First-principles data

WSTe, Bi substituting for Te in a sheet, 1 in 12
functional: r²SCAN+rVV10
remark: doubtful
E_vac − E_CBM: 4.71 eV

Zn6HfSc2 (space group P6/mmm, hexagonal)
functional: MS-PBEl
remark: doubtful: it includes the strain energy of another functional's geometry
enthalpy of formation: -0.34 eV/atom

ordered Ta0.5Nb0.5C (space group P31m, trigonal), neutral V_Nb center (3-fold site), calculated in a cell of 36 atoms
functional: r²SCAN
density of states within about 0.4 eV of the Fermi energy: 0.350 states/eV per atom

(110) Zn3CrZr4 surface (space group P4/mmm, tetragonal), 11.6 Å thick film
functional: HSE
remark: doubtful: it includes the strain energy of another functional's geometry
surface energy: 1.37 J/m^2

tavorite NiLiSO4F
functional: r²SCAN
computed largest gap near E_F: 2.999 eV

L12 TiAl3 (space group Pm-3m), Ge substituting for Al, 1 in 24
functional: GGA-PBEsol
density of states within about 0.4 eV of the Fermi energy: 0.569 states/eV per atom

WNbS3Se (space group Pm, monoclinic), 2D form, 1-layer
functional: rVV10
remark: doubtful
work function φ: 5.69 eV

(010) SnK2RbSb3 surface (space group Cm, monoclinic), 4.3 Å thick film
functional: DFT-LDA
IP: 2.94 eV

Fe10PtMn (space group P1, triclinic)
functional: GGA-PBEsol
remark: doubtful
V/N: 10.5 Å3/atom

(010) In2ZnBa5 surface (space group Pbam, orthorhombic), 21.2 Å thick film
functional: HSE
density of states within about 0.2 eV of the Fermi energy: 0.611 states/eV per atom

La3BiO (space group R-3m)
functional: r²SCAN
lattice parameter a: 7.177 angstrom
lattice constant c: 8.770 angstrom

Ni2Co2Si3Ge5 (space group Cm, monoclinic), neutral V_Ge center (next to 2 Co, 2 Ge, 2 Ni and 5 Si), 36-atom supercell, elemental reference states
functional: r²SCAN
formation energy: 1.13 eV

FeMn2B2 (space group P4/mbm, tetragonal)
functional: PBEsol+DMFT
largest long-lived d-shell local moment in the paramagnetic state: 1.251 Bohr magnetons
maximum equal-time d-shell moment: 2.264 Bohr magnetons

Cr3V4 (space group Cm, monoclinic)
functional: GGA-PBEsol
Debye temperature (elastic): 416.9 K

BaSiF6 (space group Fm-3m, cubic)
functional: rev-vdW-DF2
computed minimum direct band gap: 6.474 eV

(010) RhY2Si2 surface (space group C2/m, monoclinic), 8.3 Å thick film
functional: GGA-PBEsol
surface energy: 1.84 J/m^2